Compound & Symmetry & Case & Theory & Remark & Result \\
\hline
isolated slab with 5 metal-atom layers built from bulk P42/nmc Hf$_{0.5}$Zr$_{0.5}$O$_2$ in the (101) orientation & - & indexing cell 3.6 × 3.6 × 5.2 Å, alternate-plane Hf/Zr order, substitution per face: 4 NH for O per 45 Å² & r2SCAN+rVV10 & not checked against measurements & surface energy σ (mean of both faces, relative to the crystal and free NH3 and H2O at 0 K) 3.1 J m-2; total energy referenced to the monoclinic (P21/c) bulk crystal and isolated NH$_3$ and H$_2$O at T = 0 K 962.4 meV per cation; energy of the parent bulk crystal relative to the bulk monoclinic (P21/c) phase 94.9 meV per cation; ΔE per O → NH substitution vs. the bare slab (NH$_3$ in, H$_2$O out, negative if favorable) 1.108 eV \\
unsupported 4-cation-layer slab model of the rutile (P42/mnm) TiO$_2$ (110) surface & - & 2×1 supercell, 2 HCl adsorbed on each surface per 38 Å² cell & LDA on r2SCAN+rVV10 geometries & not checked against measurements & surface energy σ (mean of both faces, relative to the crystal and free HCl at 0 K) -0.3 J m-2; average adsorption energy E$_{ads}$ per HCl molecule, referenced to the clean slab (negative if favourable) -1.288 eV \\
isolated slab with 8 metal-atom layers built from bulk P21/c ZrO$_2$ in the (110) orientation & - & 4 H$_2$O adsorbed on each surface per 39 Å² cell & r2SCAN+rVV10 & this method missed its lab check & surface energy σ (mean of both faces, relative to the crystal and free H2O at 0 K) -0.6 J m-2; average adsorption energy E$_{ads}$ per H$_2$O molecule, referenced to the clean slab (negative if favourable) -1.413 eV \\
freestanding (010)-oriented antipolar Pbca HfO$_2$ thin film with a thickness of 6 cation layers & - & indices referred to a 10.0 × 5.2 × 5.0 Å cell, in-plane lattice parameters optimized, as-cut areas used, clean surfaces & PBEsol on r2SCAN+rVV10 geometries & not checked against measurements & surface energy σ (mean of both faces) 1.8 J m-2; energy above the bulk monoclinic (P21/c) polymorph 506.3 meV per cation; energy of the parent bulk crystal relative to the bulk monoclinic (P21/c) phase 42.3 meV per cation; absolute electrostatic potential energy difference between the vacuum regions on either side of the slab 0.00 eV \\
unsupported (110) thin film of fluorite-structured CeO$_2$ (Fm-3m) with 8 cation layers & - & each face losing 1 O per 42 Å² and gaining 2 Cl for every O lost & r2SCAN on r2SCAN+rVV10 geometries & not checked against measurements & surface energy σ (mean of both faces, relative to the crystal and free HCl and H2O at 0 K) 0.4 J m-2; energy relative to the bulk cubic (fluorite, Fm-3m) phase and free HCl and H2O at 0 K 132.7 meV per cation; total-energy change per oxygen atom of the bare film replaced by 2 Cl, with uptake of HCl and release of H$_2$O (exothermic if negative) -2.103 eV; absolute electrostatic potential energy difference between the vacuum regions on either side of the slab 0.00 eV \\
unsupported 6-cation-layer slab model of the rutile (P42/mnm) GeO$_2$ (101) surface & - & 2×1 supercell, 1 NH$_3$ adsorbed on each surface per 46 Å² cell & one-shot HSE06 on r2SCAN+rVV10 orbitals and geometries & not checked against measurements & surface energy σ (mean of both faces, relative to the crystal and free NH3 at 0 K) 1.1 J m-2; ΔE vs. bulk rutile (P42/mnm) + free NH$_3$ at 0 K 270.4 meV per cation; average adsorption energy E$_{ads}$ per NH$_3$ molecule, referenced to the clean slab (negative if favourable) -1.388 eV \\
RhSi(0 1 1) surface & Pnma, No. 62 & outer planes as cut: Rh2/Rh2/Si2/Si2 at depths of 0.0/0.3/1.0/2.1 Å, axes: 5.6 × 3.1 × 6.4 Å & optB88-vdW//rev-vdW-DF2 & not checked against measurements & surface energy σ (at mid-range chemical potentials) 2.6 J m-2 \\
Rh2Si & Pnma & (011) surface, outer planes as cut: Rh2/Rh2/Si2/Si2 at depths of 0.0/0.9/1.1/2.1 Å, axes: 5.5 × 3.9 × 7.4 Å & rev-vdW-DF2 & not checked against measurements & surface energy σ 2.5 J m-2 \\